Simulation summary

α-Al2O3 (space group R-3c), C on Al's site next to interstitial O, charge +2, spin 1/2, about C1 symmetry by HSE06 hybrid DFT => total spin-up minus spin-down population of the Al atoms -0.01 electrons, total spin-up minus spin-down population of the C atoms 0.00 electrons, total spin-up minus spin-down population of the O atoms 1.01 electrons
aluminium nitride, silicon atom occupying a nitrogen lattice site, 0 charge state, S = 1/2, symmetry close to C1 by DD-PBE0 on HSE06 geometries => total spin-up minus spin-down population of the Al atoms 0.26 electrons, total spin-up minus spin-down population of the N atoms 0.27 electrons, total spin-up minus spin-down population of the Si atoms 0.47 electrons